{"formula": "Rb₃TlCl₆", "sg": "No. 14", "xc": "r2SCAN+rVV10", "heat of formation [eV atom⁻¹]": -1.83}
{"formula": "ordered K₀.₅Li₀.₅VO₃", "sg": "No. 15", "xc": "DFT (r2SCAN)", "hole effective mass at 4° from the normal to the bc plane [m0]": 7.5, "effective mass of holes at 4° to the c-axis [m0]": 11, "b-axis hole mass mh,b [m0]": 13}
{"formula": "ScAuGa", "sg": "No. 62", "xc": "DFT (r2SCAN)", "heat of formation [eV atom⁻¹]": -0.80}
{"formula": "Sc₂Ir₆B", "sg": "No. 225", "xc": "DFT (r2SCAN)", "elastic stiffness C11 [GPa]": 441, "elastic stiffness C12 [GPa]": 183, "elastic stiffness C44 [GPa]": 152}
{"formula": "C₂₀H₂₈AuS₆", "sg": "No. 2", "xc": "r2SCAN+rVV10", "CIE L*": 40, "CIE 1976 a* coordinate": 0.00, "color parameter b*": -6, "C* value in CIELAB color space": 6}
{"formula": "La4MnOS6", "sg": "P63mc", "xc": "DFT (r2SCAN)", "average spin moment per Mn atom including induced moments [μB]": 5}
{"formula": "Cs₂PtCl₃F", "sg": "No. 38", "xc": "r2SCAN+rVV10", "mean atomic volume [A^3/atom]": 31.3}
{"formula": "ZrMnNi", "sg": "No. 74", "xc": "DFT (r2SCAN)", "ρλ product along the least favorable axis [×10⁻¹⁶ Ω m²]": 16.1, "transport spin polarization [%]": 36}